Simulation summary

| formula | space group | case | method | remark | result |
|---|---|---|---|---|---|
| ordered HgGa0.5Al0.5 | C2/m, no. 12 | constrained to the Zn2GaAl lattice | DFT-r2SCAN | - | density of electronic states g(E) within roughly 0.2 eV on either side of the Fermi level 0.284 states/eV per atom; mean carrier speed at the Fermi energy 13.35 10⁵ m/s |
| Y2AgCu | P4/mmm, no. 123 | - | DFT-r2SCAN | - | density of electronic states g(E) within roughly 0.2 eV on either side of the Fermi level 0.579 states/eV per atom; mean carrier speed at the Fermi energy 5.838 10⁵ m/s; Drude ħω_p (rms average over x, y and z) 5.123 eV; ħω_p,ab 5.109 eV; Drude plasma energy ħω_p along the c axis 5.149 eV; ⟨ρλ⟩ (orientational average) 12.21 10⁻¹⁶ Ω m² |
| Ag3AuSn2 | P-3m1, no. 164 | constrained to the Pd3AuSn2 lattice | DFT (LDA) | - | density of electronic states g(E) within roughly 0.2 eV on either side of the Fermi level 0.330 states/eV per atom |
| Ti2PdFeZn2In2 | P-4m2, no. 115 | - | DFT-r2SCAN | doubtful | density of electronic states g(E) within roughly 0.2 eV on either side of the Fermi level 0.339 states/eV per atom; spin polarization ratio near the Fermi energy -26.52 %; largest on-site spin moment 2.538 μB |
| ordered In2S0.5Se1.5Te | R3m, no. 160 | - | rVV10 | - | density of electronic states g(E) within roughly 0.2 eV on either side of the Fermi level 0.272 states/eV per atom |
| CaYPt2 | P4/mmm, no. 123 | [001] axis strained uniaxially by -1.5% | DFT (LDA) | - | density of electronic states g(E) within roughly 0.2 eV on either side of the Fermi level 0.396 states/eV per atom; mean carrier speed at the Fermi energy 7.464 10⁵ m/s; total energy per atom referenced to zero strain 1.224 meV/atom; axial stress under uniaxial loading (tensile positive) -1.229 GPa |
| Rh2Cu3 | R-3m, no. 166 | - | HSE03 | - | density of electronic states g(E) within roughly 0.2 eV on either side of the Fermi level 0.675 states/eV per atom; Hill-averaged shear modulus GH 81.29 GPa; Hill Young's modulus EH 211.6 GPa; C11 336.6 GPa; C12 115.3 GPa; C13 104.8 GPa |
| nickel trifluoride | Pm-3m, no. 221 | constrained to the TiF3 lattice | DFT-PBEsol | doubtful | density of electronic states g(E) within roughly 0.2 eV on either side of the Fermi level 1.499 states/eV per atom; largest on-site spin moment 1.176 μB |
| C54 TiSi2 | Fddd | - | optB88-vdW | - | density of electronic states g(E) within roughly 0.2 eV on either side of the Fermi level 0.374 states/eV per atom |
| Ti2Mo2Cu | I4/mmm, no. 139 | - | WC | - | density of electronic states g(E) within roughly 0.2 eV on either side of the Fermi level 1.014 states/eV per atom |
| AuGe2 | C2/c | - | DFT-PBEsol | - | density of electronic states g(E) within roughly 0.2 eV on either side of the Fermi level 0.380 states/eV per atom; Drude ħω_p (rms average over x, y and z) 7.657 eV; ⟨ρλ⟩ (orientational average) 9.295 10⁻¹⁶ Ω m² |
| Co2NiAl | P4/mmm, no. 123 | at a pressure of 6 GPa | DFT-HSE06 | - | density of electronic states g(E) within roughly 0.2 eV on either side of the Fermi level 0.256 states/eV per atom; spin polarization ratio near the Fermi energy -0.77 %; largest on-site spin moment 1.950 μB |
| Co3PdMn4 | Im-3m, no. 229 | - | r²SCAN+rVV10 | - | density of electronic states g(E) within roughly 0.2 eV on either side of the Fermi level 0.703 states/eV per atom; spin polarization ratio near the Fermi energy 73.48 %; largest on-site spin moment 3.406 μB |
| ordered TiSi0.5Sn0.5 | I-4m2, no. 119 | constrained to the Ti2AlSn lattice | DFT (LDA) | - | density of electronic states g(E) within roughly 0.2 eV on either side of the Fermi level 0.801 states/eV per atom; mean carrier speed at the Fermi energy 3.073 10⁵ m/s |
| B20 PtAl | P213, no. 198 | - | DFT-HSE06 | - | density of electronic states g(E) within roughly 0.2 eV on either side of the Fermi level 0.156 states/eV per atom |
| V4Rh | C2/m, no. 12 | - | AM05 | - | density of electronic states g(E) within roughly 0.2 eV on either side of the Fermi level 0.858 states/eV per atom |
| Nb2GaC MAX phase | P63/mmc | - | DFT-HSE06 | - | density of electronic states g(E) within roughly 0.2 eV on either side of the Fermi level 0.354 states/eV per atom |
| ZnCuAg4 | C2/m, no. 12 | - | MS-B86bl | - | density of electronic states g(E) within roughly 0.2 eV on either side of the Fermi level 0.267 states/eV per atom |
| ZrNbC2 | R-3m | - | DFT-PBEsol | - | density of electronic states g(E) within roughly 0.2 eV on either side of the Fermi level 0.314 states/eV per atom; mean carrier speed at the Fermi energy 6.369 10⁵ m/s; Drude ħω_p (rms average over x, y and z) 5.551 eV; ħω_p,ab 5.428 eV; Drude plasma energy ħω_p along the c axis 5.790 eV; ⟨ρλ⟩ (orientational average) 10.93 10⁻¹⁶ Ω m² |
| AlPt2Si2 | C2/m, no. 12 | - | DFT-r2SCAN | - | density of electronic states g(E) within roughly 0.2 eV on either side of the Fermi level 0.246 states/eV per atom; Drude ħω_p (rms average over x, y and z) 4.983 eV; ⟨ρλ⟩ (orientational average) 16.21 10⁻¹⁶ Ω m² |
| manganese thiogallate | P-3m1, no. 164 | - | rVV10+SOC | not the ground state | density of electronic states g(E) within roughly 0.2 eV on either side of the Fermi level 0.180 states/eV per atom; largest on-site spin moment 4.227 μB; maximum magnitude of the site-projected orbital moment 0.004 μB |
| LaCu3 | R-3m | - | GAM | - | density of electronic states g(E) within roughly 0.2 eV on either side of the Fermi level 0.778 states/eV per atom; mean carrier speed at the Fermi energy 3.523 10⁵ m/s |
| Al3BN2As2 | P3m1 | on the lattice of Al3BN2P2 | DFT-r2SCAN | - | density of electronic states g(E) within roughly 0.2 eV on either side of the Fermi level 0.084 states/eV per atom |
| Ir2NiAu2 | R-3m, no. 166 | constrained to the Ir2Cu2Ni lattice | optB88-vdW | - | density of electronic states g(E) within roughly 0.2 eV on either side of the Fermi level 0.834 states/eV per atom |
| HfTiVN3 | P3m1, no. 156 | -1.6% (0001) biaxial strain | DFT-PBEsol | - | density of electronic states g(E) within roughly 0.2 eV on either side of the Fermi level 0.470 states/eV per atom; total energy per atom referenced to zero strain 7.631 meV/atom; average in-plane stress (tensile positive) -8.002 GPa |
| HgPb3S3Se | Pmmm, no. 47 | - | DFT-HSE06 | - | density of electronic states g(E) within roughly 0.2 eV on either side of the Fermi level 0.029 states/eV per atom |
| TiMoPtAl5 | Pmm2, no. 25 | - | DFT-r2SCAN | - | density of electronic states g(E) within roughly 0.2 eV on either side of the Fermi level 0.524 states/eV per atom |
| NbRh3Al2 | P4/mmm, no. 123 | constrained to the NbRh3Ga2 lattice | LAK | - | density of electronic states g(E) within roughly 0.2 eV on either side of the Fermi level 0.300 states/eV per atom |
| CaAgAl6 | P4/mmm | - | DFT-HSE06 | - | density of electronic states g(E) within roughly 0.2 eV on either side of the Fermi level 0.196 states/eV per atom |
| Ca2PtAuP2 | P-6m2 | +3% biaxial strain in the (001) plane | HISS+SOC | - | density of electronic states g(E) within roughly 0.2 eV on either side of the Fermi level 0.151 states/eV per atom; total energy per atom referenced to zero strain 15.98 meV/atom; average in-plane stress (tensile positive) 4.094 GPa |
| Hf2CoN | Cmcm, no. 63 | [010] axis strained uniaxially by -2.4% | rVV10 | - | density of electronic states g(E) within roughly 0.2 eV on either side of the Fermi level 0.697 states/eV per atom |
| Ti4Zn | I4/mmm | +2.4% biaxial strain in the (100) plane | DFT-HSE06 | - | density of electronic states g(E) within roughly 0.2 eV on either side of the Fermi level 0.804 states/eV per atom; total energy per atom referenced to zero strain 14.66 meV/atom; average in-plane stress (tensile positive) 5.608 GPa |